Q: What does r2SCAN with spin–orbit coupling give for Ca2BeN2 in I4/mmm, tetragonal?
A: The magnitude of the valence-band spin splitting is 0.00 meV, the linear-in-k valence-band spin-splitting parameter is 0.00 eV Å, the spin-splitting energy ΔE (CB) is 0.00 meV and the spin-splitting coefficient αCB is 0.00 eV Å.

Q: What does r2SCAN with spin–orbit coupling give for CaLa2TiO6 in R-3?
A: The magnitude of the valence-band spin splitting is 0.00 meV, the linear-in-k valence-band spin-splitting parameter is 0.00 eV Å, the spin-splitting energy ΔE (CB) is 0.00 meV and the spin-splitting coefficient αCB is 0.00 eV Å.

Q: What does r2SCAN with spin–orbit coupling give for C11H10AgN3O3 in P2/c?
A: The magnitude of the valence-band spin splitting is 0.00 meV, the linear-in-k valence-band spin-splitting parameter is 0.00 eV Å, the spin-splitting energy ΔE (CB) is 0.00 meV and the spin-splitting coefficient αCB is 0.00 eV Å.

Q: What does r2SCAN with spin–orbit coupling give for Cs3KAu6S5 in P31m, trigonal?
A: The magnitude of the valence-band spin splitting is 0.00 meV, the linear-in-k valence-band spin-splitting parameter is 0.07 eV Å and the spin-splitting energy ΔE (CB) is 1 meV.

Q: What does r2SCAN with spin–orbit coupling give for Hg2Mo5O16 in P2/c, monoclinic?
A: The magnitude of the valence-band spin splitting is 0.00 meV, the linear-in-k valence-band spin-splitting parameter is 0.00 eV Å, the spin-splitting energy ΔE (CB) is 0.00 meV and the spin-splitting coefficient αCB is 0.00 eV Å.

Task: estimate the r2SCAN with spin–orbit coupling result for KBOF2 in P21/c.
Answer: magnitude of the valence-band spin splitting 0.00 meV, linear-in-k valence-band spin-splitting parameter 0.00 eV Å, spin-splitting energy ΔE (CB) 0.00 meV and spin-splitting coefficient αCB 0.00 eV Å

Q: What does r2SCAN with spin–orbit coupling give for CdI2-type germanium diiodide in P-3m1, trigonal?
A: The magnitude of the valence-band spin splitting is 0.00 meV, the linear-in-k valence-band spin-splitting parameter is 0.00 eV Å, the spin-splitting energy ΔE (CB) is 0.00 meV and the spin-splitting coefficient αCB is 0.00 eV Å.

Q: What does r2SCAN with spin–orbit coupling give for C8H12Br4 in P21/c?
A: The magnitude of the valence-band spin splitting is 0.00 meV, the linear-in-k valence-band spin-splitting parameter is 0.00 eV Å, the spin-splitting energy ΔE (CB) is 0.00 meV and the spin-splitting coefficient αCB is 0.00 eV Å.

Task: estimate the r2SCAN with spin–orbit coupling result for Ta2Ru3Sn2 in R3m, rhombohedral.
Answer: magnitude of the valence-band spin splitting 18 meV, linear-in-k valence-band spin-splitting parameter 0.35 eV Å, spin-splitting energy ΔE (CB) 0.00 meV and spin-splitting coefficient αCB 0.09 eV Å

Q: What does r2SCAN with spin–orbit coupling give for Ag2S (silver sulfide) in Ama2, orthorhombic?
A: The magnitude of the valence-band spin splitting is 11 meV and the spin-splitting energy ΔE (CB) is 23 meV.

Task: estimate the r2SCAN with spin–orbit coupling result for Sr(IO3)2·H2O in C2/c.
Answer: magnitude of the valence-band spin splitting 0.00 meV, linear-in-k valence-band spin-splitting parameter 0.00 eV Å, spin-splitting energy ΔE (CB) 0.00 meV and spin-splitting coefficient αCB 0.00 eV Å

Q: What does r2SCAN with spin–orbit coupling give for La(OH)Se in P2_1/m, monoclinic?
A: The magnitude of the valence-band spin splitting is 0.00 meV, the linear-in-k valence-band spin-splitting parameter is 0.00 eV Å, the spin-splitting energy ΔE (CB) is 0.00 meV and the spin-splitting coefficient αCB is 0.00 eV Å.

Q: What does r2SCAN with spin–orbit coupling give for C11H24BrNO2 in P-1, triclinic?
A: The magnitude of the valence-band spin splitting is 0.00 meV, the linear-in-k valence-band spin-splitting parameter is 0.00 eV Å, the spin-splitting energy ΔE (CB) is 0.00 meV and the spin-splitting coefficient αCB is 0.00 eV Å.

Q: What does r2SCAN with spin–orbit coupling give for KAg3Se2 in C2/m, monoclinic?
A: The magnitude of the valence-band spin splitting is 0.00 meV, the linear-in-k valence-band spin-splitting parameter is 0.00 eV Å, the spin-splitting energy ΔE (CB) is 0.00 meV and the spin-splitting coefficient αCB is 0.00 eV Å.

Q: What does r2SCAN with spin–orbit coupling give for ZrSnSi2O7 in C2, monoclinic?
A: The magnitude of the valence-band spin splitting is 0.00 meV, the spin-splitting energy ΔE (CB) is 0.00 meV and the spin-splitting coefficient αCB is 0.09 eV Å.

Q: What does r2SCAN with spin–orbit coupling give for C30H34P2S2 in P1, triclinic?
A: The magnitude of the valence-band spin splitting is 0.00 meV and the spin-splitting energy ΔE (CB) is 0.00 meV.